Simulation summary

HSE06-D3(BJ)//r²SCAN+rVV10 with a CCSD(T) cluster correction predicts that the etch step (*O)SiF3 + ClF3(g) → *OClF2 + SiF4(g) (ClF3 breaking the last Si-O back bond; once the site has reacted with 1 HF) on amorphous SiO2 with an areal fluorine density of 4.1 atoms/nm² (at the Si that starts bonded to F at 1.56, F at 1.57, F at 1.57 and O at 1.61 Å, whose 1.61 Å bond breaks, 1.45 nm² cell) (remark: r2SCAN+rVV10 missed its lab check on barriers; a lower path may exist; one patch of a glass that a learned potential made; one site of one small amorphous model; the surface is metastable, as it has a lower form) has an activation barrier (from the adsorbed state) of 0.63 eV, a transition-state energy (relative to the separated reactants) of 0.45 eV and an overall barrier (largest rise from any state to a later one, desorption included) of 0.63 eV.
RPBE//r²SCAN+rVV10 gives the reaction SiH2* → Si* + H2(g) (elimination from an adsorbed fragment; the group's H leaves with one of its own H atoms) bridging the two atoms of one dimer (Si and Si) on otherwise H-saturated Si(001)(2×1) (2.36 nm² cell) (remark: not checked against measurements; a higher saddle may lie on the way) an activation barrier of 1.84 eV and a reverse barrier (from an intermediate) of 1.20 eV.